{"formula": "Si0.5Ge0.5(100)-(2×1) with its dimer atoms each bearing one Cl", "case": "etch step H(g) → H (on its neighbour Si), with the surface's Ge-Si parted (the first reaction of H• near the Ge-Si dimer bond of (*Si)2(*SiCl)GeCl), near the site: one Si atom starts bonded to Cl at 2.04, Ge at 2.38, Ge at 2.39, Ge at 2.46 Å, 1.22 nm² cell", "xc": "HSE06-D3(BJ)//r2SCAN+rVV10", "remark": "not checked against measurements; its electronic state is in doubt; one random arrangement of the alloy", "energy of reaction, separated reactants to product [eV]": -1.03}
{"formula": "4H-SiC", "sg": "P63mc", "case": "Sc on Si's site next to a vacancy of C, 4H polytype, charge +1, on the C site with 4 Si at 1.88 to 1.90 Å and the Si site with 4 C at 1.88 to 1.89 Å, atom: C with 3 Si at 1.84 to 1.85 Å and 1 Sc at 2.17 Å, 2.2 Å from the defect", "xc": "r2SCAN ΔSCF", "remark": "such values missed their lab check", "carbon 1s core-electron binding energy minus its value at the same site in the defect-free lattice [eV]": -0.57, "C 1s core-level shift with respect to the site-averaged pristine bulk value [eV]": -0.55, "initial-state component of the carbon 1s XPS chemical shift, referenced to the same crystallographic site in the defect-free host [eV]": -0.48, "final-state contribution to the C 1s core-level shift relative to the same site in the perfect crystal [eV]": -0.09}
{"formula": "fluorinated monoclinic HfO2(-111), with 18.3 F per nm²", "case": "reaction HfCl2* + 2 F* → Hf vacancy + HfF2Cl2(g) at a top Hf atom (originally bonded to 6 F; already out on the surface, 6.3 Å from its lattice site), in a rebuilt form of the surface, 1.31 nm² cell", "xc": "HSE06-D3(BJ)//r2SCAN+rVV10", "remark": "not checked against measurements; the surface has many rebuilt forms, and lower ones may exist; the surface is metastable, as it has a lower form", "desorption energy of the etching product [eV]": 2.43}
{"formula": "a-SiO2 (4.1 OH/nm²)", "case": "band of the Si-O stretch of OH bonded to Si (mixed with the bend of OH bonded to Si; motion of the slab's own bonds; the lower in wavenumber of 2 such; one mode per cell) at the reacting site after the step O-H* + SiCl4 → O-SiCl3* + HCl, computational cell 1.5 nm² in area", "xc": "r2SCAN+rVV10", "remark": "not checked against measurements; one small patch, and a learned potential made the glass; the product may have lower forms", "integrated IR absorption intensity per cell, polarised along the surface normal [km/mol]": 65}
{"formula": "loss of one H atom from adsorbed CH3CH2OH to the Mo(110) surface, leaving CH3CHOH* and H*, at a PF3 precoverage of 3.6 per nm²", "case": "slab area 1.12 × 10⁻¹⁴ cm² per cell", "xc": "r2SCAN+rVV10//rev-vdW-DF2", "remark": "the same calculation in rev-vdW-DF2 missed its lab check on clean surfaces' barriers", "barrier height from the adsorbed reactant to the transition state [eV]": 0.73, "reverse activation barrier from the separately adsorbed products [eV]": 1.33, "ΔETS relative to the clean surface (gas-phase reference for both) [eV]": -0.17}
{"formula": "bare ruthenium (0001) substrate", "case": "gain peak (mostly the C-O stretch of CO bonded to W; the higher in wavenumber of 2 such) in the infrared difference spectrum (after less before, reacting groups only, field normal to the surface, 20 cm-1 line width) of the step W(CO)6 → W(CO)5* + CO*, computational cell 1.0 nm² in area", "xc": "r2SCAN+rVV10", "remark": "such values missed their lab check in r2SCAN+rVV10; the product may have lower forms", "harmonic normal-mode frequency [cm⁻¹]": 2106}
{"formula": "a-ZrO2-coated a-Al2O3", "case": "O atom (bonded to 1 Al at 1.75 Å and 1 Zr at 1.94 Å with an angle of 177°; 1.5 Å from the defect's centre; 0.4 Å into the amorphous Al2O3 from the interface) at an O vacancy (charge +2; 0.5 Å into the amorphous Al2O3 from the interface) in a stack", "xc": "HSE06 ΔSCF", "remark": "atoms' shifts narrowly missed their lab check; one small model of the interface; includes a wider rearrangement of the stack; not converged with the cell's size", "O 1s core-level shift relative to the same atom in the defect-free structure [eV]": -0.08}
{"formula": "GaN", "case": "Be–As defect pair (Be_{i}–As_{N}), charge +2, atom: As with 4 Ga at 2.26 to 2.28 Å and 1 Be at 2.90 Å, part of the defect", "xc": "HSE06 ΔSCF on r2SCAN geometries", "remark": "such values missed their lab check", "As 3d core-level shift with respect to As_Ga in the +2 charge state [eV]": -4.30}
{"formula": "bare Si(111)-(2×2) surface with adatoms", "case": "reaction GeH3C4H9(g) → GeH2C4H9* + H* (dissociative adsorption; GeH2C4H9 goes to the Si adatom and H to the Si rest atom) at an adatom and the nearest rest atom (bare Si and bare Si), slab model with a 1.54 nm² lateral cell", "xc": "HSE06-D3(BJ)//r2SCAN+rVV10", "remark": "r2SCAN+rVV10 missed its lab check on barriers; a barrierless path may exist; a lower path may exist", "activation barrier from the adsorbed state [eV]": 0.83, "apparent activation energy (TS relative to the separated reactants) [eV]": 0.13, "reverse barrier [eV]": 2.56, "Ea,overall (largest energy increase from any state to a later one) [eV]": 0.83}
{"formula": "β-Si3N4", "sg": "P63/m", "case": "Ge on Si's site next to Ge on Si's site, charge -1, spin 1/2, about C1 symmetry, nucleus: N with 2 Si at 1.66 to 1.69 Å and 1 Ge at 1.93 Å, 1.93 Å from the atom with the most spin", "xc": "DFT-HSE06", "remark": "this charge is never the stable one", "Np↑ − Np↓ in the atom's PAW sphere [electrons]": 0.094}
{"formula": "amorphous 3:2:1 indium-gallium-zinc oxide", "case": "O atom (neighbours Ga at 1.89 Å (which has 4 O), Ga at 1.90 Å (3 O), In at 2.14 Å (5 O), In at 2.45 Å (6 O); 2.51 Å from the defect) at an O vacancy holding one H (charge +1; as H on metal; the missing O was bonded to 2 In and 2 Ga; nearest metals Ga at 1.8 Å, Ga at 2.1 Å, In at 2.5 Å, In at 2.6 Å and In at 3.6 Å)", "xc": "DFT-r2SCAN", "remark": "such values missed their lab check; a learned potential made the glass", "¹⁷O quadrupolar coupling constant C_Q [MHz]": 4.04, "EFG asymmetry parameter η": 0.54}
{"formula": "reconstructed clean monoclinic HfO2(001) after replacing O with S at a density of 11.4 per nm²", "case": "recoil ejection of HfS from the surface, one trajectory at a recoil energy of 19.54 eV, collective outward-normal kick to HfS including bridging ligands, 2 Hf-O, 4 Hf-S and 2 S-Hf surface bonds, Hf 1.36 Å below the highest atom, 1.06 nm² cell, 0 K", "xc": "r2SCAN molecular dynamics", "peak restoring force on the HfS group [eV/Å]": 5.25, "outward z-displacement of HfS at the point of maximum force [Å]": 0.660, "HfS desorption angle, measured from the normal as it comes clear [deg]": 53, "lateral kinetic energy of HfS as it clears the surface [eV]": 1.85, "KE_rot + KE_vib of HfS as it clears the surface [eV]": 0.29, "Ek(slab) when the HfS gets clear of the surface [eV]": 3.37}